Computed values

## VMo3S8 (Imm2)
PBE+D3(BJ) results
remark: doubtful
density of states within about 0.4 eV of the Fermi level: 0.243 states/eV per atom

## PtSTe (P3m1)
DFT (LDA) results
remark: doubtful
density of states within about 0.4 eV of the Fermi level: 0.284 states/eV per atom

## θ-CuAl2 (I4/mcm), neutral vacant Al site, periodic cell with 24 atoms
DFT (LDA) results
density of states within about 0.4 eV of the Fermi level: 0.383 states/eV per atom

## Pt3PdGe2Si2 (Pm)
LDA (VWN) results
density of states within about 0.4 eV of the Fermi level: 0.271 states/eV per atom

## FeSr2O3Cl (P4/nmm)
SCAN results
remark: doubtful
density of states within about 0.4 eV of the Fermi level: 0.112 states/eV per atom
spin polarisation near the Fermi level: -43.46 %

## TaWS3Te (P3m1), Sb substituting for Ta, 1 in 4
rev-vdW-DF2 results
density of states within about 0.4 eV of the Fermi level: 0.300 states/eV per atom

## W2TaN3 (P-6m2), neutral vacant N site (next to 3 Ta and 3 W), periodic cell with 24 atoms
DFT (r2SCAN) results
density of states within about 0.4 eV of the Fermi level: 0.357 states/eV per atom

## Al2GaInSe6 (R3), neutral Ga-on-Al antisite defect (site 2 of 2), periodic cell with 40 atoms
RPBE+D3 results
remark: doubtful
density of states within about 0.4 eV of the Fermi level: 0.024 states/eV per atom

## hcp Mg (P63/mmc), neutral Mg interstitial, 36-atom cell
vdW-DF results
density of states within about 0.4 eV of the Fermi level: 0.373 states/eV per atom

## Ni2Sr2SiGe (Pmm2), substitutional Fe impurity at the Ni site (next to 2 Ge and 1 Si), x_Fe = 12.5%
DFT (r2SCAN) results
density of states within about 0.4 eV of the Fermi level: 0.714 states/eV per atom
spin polarisation near the Fermi level: 7.09 %
net spin moment of the cell: 1.019 μB
largest spin moment on one atom: 2.526 μB

## ordered Hf0.2Zr0.8N (R-3m)
DFT (PBE) results
density of states within about 0.4 eV of the Fermi level: 0.312 states/eV per atom

## TaWCN (Pmm2), Nb substituting for Ta, 25% Nb
DFT (LDA) results
density of states within about 0.4 eV of the Fermi level: 0.111 states/eV per atom

## Cu3Al (Pmmn), neutral Cu-on-Al antisite, 32-atom cell
DFT (LDA) results
density of states within about 0.4 eV of the Fermi level: 0.306 states/eV per atom

## Zr2NbMoN4 (Pmm2), neutral H interstitial, 32-atom cell
optB86b-vdW results
density of states within about 0.4 eV of the Fermi level: 0.336 states/eV per atom

## Pt3NaB (P6/mmm), neutral vacant Na site (14-fold site), periodic cell with 30 atoms
DFT (PBE) results
density of states within about 0.4 eV of the Fermi level: 0.301 states/eV per atom

## NiCoSi4 (R-3m), substitutional Ga impurity at the Co site, site fraction 1/4
SCAN results
density of states within about 0.4 eV of the Fermi level: 0.254 states/eV per atom

## Mo2Nb2Ge3Si5 (Amm2), neutral vacant Si site (next to 1 Ge, 3 Mo, 2 Nb and 4 Si), periodic cell with 36 atoms
optB88-vdW results
density of states within about 0.4 eV of the Fermi level: 0.414 states/eV per atom

## Hf2ZrCN2 (Imm2)
DFT (PBE) results
density of states within about 0.4 eV of the Fermi level: 0.252 states/eV per atom

## ordered Si0.125Ge0.875 (Cm), neutral Ge self-interstitial, periodic cell with 32 atoms
DFT (PBE) results
density of states within about 0.4 eV of the Fermi level: 0.204 states/eV per atom

## Ti3CN2 (P-3m1), neutral vacant C site, periodic cell with 24 atoms
revPBE results
density of states within about 0.4 eV of the Fermi level: 0.396 states/eV per atom

## NbSi3C4 (P3m1), substitutional B impurity at the C site (site 2 of 4), site fraction 1/16
DFT (PBEsol) results
density of states within about 0.4 eV of the Fermi level: 0.283 states/eV per atom

## Pd2Si (P31m), neutral Si-on-Pd antisite (4-fold site), 27-atom cell
DFT (LDA) results
density of states within about 0.4 eV of the Fermi level: 0.233 states/eV per atom

## AlZr2N (P6_3/mmc)
AM05 results
density of states within about 0.4 eV of the Fermi level: 0.376 states/eV per atom

## Co4MoV3Si4 (P-43m), substitutional Ga impurity at the Si site (site 2 of 2), x_Ga = 12.5%
RPBE results
remark: doubtful
density of states within about 0.4 eV of the Fermi level: 0.242 states/eV per atom

## Li2InGa2As (P3m1)
DFT (PBE) results
density of states within about 0.4 eV of the Fermi level: 0.253 states/eV per atom

## In2Ag9Au (Cmmm)
DFT (PBE) results
density of states within about 0.4 eV of the Fermi level: 0.293 states/eV per atom

## Ni4GeSi3 (Pmm2), As substituting for Si (next to 6 Ni and 4 Si), 16.7% As
DFT (r2SCAN) results
density of states within about 0.4 eV of the Fermi level: 0.355 states/eV per atom

## Bi2SnSe3 (Immm)
SCAN results
density of states within about 0.4 eV of the Fermi level: 0.464 states/eV per atom

## TaTiSi4 (F222), substitutional Mo impurity at the Ti site, site fraction 1/6
DFT (PBEsol) results
density of states within about 0.4 eV of the Fermi level: 0.321 states/eV per atom

## Pb3C2Ge (P3m1), substitutional B impurity at the C site (site 2 of 2), x_B = 12.5%
DFT (r2SCAN) results
density of states within about 0.4 eV of the Fermi level: 0.174 states/eV per atom

## Ti8C5 (R-3m), N substituting for C (site 2 of 3), 1 in 10
DFT (r2SCAN) results
density of states within about 0.4 eV of the Fermi level: 0.451 states/eV per atom

## AuPt (P-6m2)
DFT (PBE) results
density of states within about 0.4 eV of the Fermi level: 0.562 states/eV per atom